tetragonal NiLa2SiO6 (P4/mmm)
functional: MACE-MPA-0 (machine-learned potential)
remark: not the ground state
elastic stiffness c44: 104.7 GPa
VRH Poisson's ratio: 0.260
polycrystalline longitudinal sound velocity: 7.017 km s⁻¹
transverse elastic wave velocity in the polycrystal: 3.998 km s⁻¹
elastic-constant Debye temperature T_D: 588.5 K